Simulation summary

We ran transition-state theory on r2SCAN+rVV10 on the reaction Ta(NtBu)(NMe2)3 → C10H26N4Ta* + H* (by C-H scission; Ta(NtBu)(NMe2)3 = (tert-butylimido)tris(dimethylamido)tantalum) at a full inhibitor layer of aniline (bound by aniline → C6H6N* + ½ H2; 2.7 per nm²) on clean W(110) surface (1.48 nm² surface unit cell, gas-phase pressure of 10 Pa) (remark: not checked against measurements; a product has no bond to the surface, and might desorb; an unconfirmed saddle; the inhibitors move aside, over an unknown barrier; with estimated vibrations) and found that its log10 of the reverse rate constant in s⁻¹ (250 °C) is 7.9. We ran transition-state theory on rev-vdW-DF2//r2SCAN+rVV10 on the reaction Ru(tmm)(CO)3 → Ru(tmm)(CO)2* + CO* (Ru(tmm)(CO)3 = tricarbonyl(trimethylenemethane)ruthenium) at a full inhibitor layer of butanethiol (bound by BuSH → C4H9S* + ½ H2; 5.9 per nm²), less one molecule per cell, on bare Cu(100) (1.01 nm² cell, gas at 10 Pa) (remark: not checked against measurements; a product has no bond to the surface, and might desorb; the reference layer relaxed to a lower form; with estimated vibrations) and found that its log10 of the reverse rate constant in s⁻¹ (250 °C) is 11.8. When the reaction C3H7Si* → C3H7* + Si* at a full inhibitor layer of trichloro(propyl)silane (bound by Si(nPr)Cl3 → SiC3H7* + 3 Cl*; 2.0 per nm²) on clean Mo(110) surface (1.54 nm² periodic slab model) is calculated with transition-state theory on rev-vdW-DF2//r2SCAN+rVV10 (remark: r2SCAN+rVV10 missed its lab check on layers' densities and losses; other bonds change too; the products may lie far above their lowest places; with estimated vibrations), the log10 of the reverse rate constant in s⁻¹ (250 °C) is 8.3. When the reaction C5H9O2* + H2O → tBuCOOH + OH* at a full inhibitor layer of pivalic acid (bound by tBuCOOH + OH* → C5H9O2* + H2O; 3.3 per nm²) on amorphous HfO₂ film surface with an areal OH density of 6.7/nm² (1.19 nm² surface unit cell, gas-phase pressure of 10 Pa) is calculated with transition-state theory on ωB97M-V//r2SCAN+rVV10 (remark: r2SCAN+rVV10 missed its lab check on layers' densities and losses; a higher saddle may lie on the way; one patch of a glass that a learned potential made), the log10 of the reverse rate constant in s⁻¹ (250 °C) is 8.9 and the log10 of the reaction probability per collision (250 °C) is -7.9.